DFT results

CO/fluorinated rutile-SnO2(110) (F_t 4.7 nm⁻², F_br 4.7 nm⁻²), 0.78 intact molecules per nm²
functional: r2SCAN+rVV10
shortest nonbonded distance from adsorbate C to surface Sn: 3.65 Å
largest change in C-O bond length on adsorption: -0.002 Å